Task: estimate the r2SCAN molecular dynamics result for the recoil ejection of Cl from the surface of initially bare TiN(100), then modified (added Cl: 1.4 per nm²) (kick along the outward normal to the Cl atom, which has 1 Cl-Ti bond to the surface and is outermost, 0.71 nm² cell at 0 K, one trajectory after a recoil of 4.477 eV) (remark: the fragment may still share charge with the slab where its flight was stopped).
Answer: perpendicular kinetic energy E⊥ of Cl at 10.5 fs 3.89 eV, perpendicular kinetic energy E⊥ of Cl at 22.88 fs 2.99 eV, perpendicular kinetic energy E⊥ of Cl at 37.06 fs 2.29 eV, perpendicular kinetic energy E⊥ of Cl at 50.33 fs 1.89 eV and perpendicular kinetic energy E⊥ of Cl at 67.17 fs 1.63 eV

Q: What does r2SCAN molecular dynamics give for the recoil ejection of Cl from the surface of clean Cu(111) + 1.5 Cl/nm² (3.672 eV Cl recoil perpendicular to and away from the surface, outermost site, 3 Cl–Cu surface bonds, cell area 0.66 nm², 0 K, one run)?
A: The perpendicular kinetic energy E⊥ of Cl at 13.45 fs is 3.00 eV, the perpendicular kinetic energy E⊥ of Cl at 25.25 fs is 2.22 eV, the perpendicular kinetic energy E⊥ of Cl at 42.32 fs is 1.41 eV, the perpendicular kinetic energy E⊥ of Cl at 64.02 fs is 0.86 eV and the perpendicular kinetic energy E⊥ of Cl at 85.92 fs is 0.58 eV.

Q: What does r2SCAN molecular dynamics give for the recoil ejection of Cl from the surface of Si(100)(2×1) with OH–Si–Si–H dimers all oriented the same way in the row, after Cl replaces 3.4 OH/nm² (5.035 eV Cl recoil perpendicular to and away from the surface, outermost site, 1 Cl–Si surface bond, cell area 1.18 nm², 0 K, one run)?
A: The perpendicular kinetic energy E⊥ of Cl at 10.18 fs is 4.08 eV, the perpendicular kinetic energy E⊥ of Cl at 22.53 fs is 2.74 eV, the perpendicular kinetic energy E⊥ of Cl at 37.93 fs is 1.65 eV, the perpendicular kinetic energy E⊥ of Cl at 55.53 fs is 0.97 eV, the perpendicular kinetic energy E⊥ of Cl at 79.73 fs is 0.61 eV and the perpendicular kinetic energy E⊥ of Cl at 108.33 fs is 0.47 eV.